Compound, Space group, Case, Functional, net magnetic moment μ [μ_B/atom]
ScCrFeCoO6, R3, +1.5% shear strain between [1-100] and [0001], HSE, 0.80
MnP-type FeP, Pnma, +2% biaxial strain in the (010) plane, GGA-PBEsol, 0.00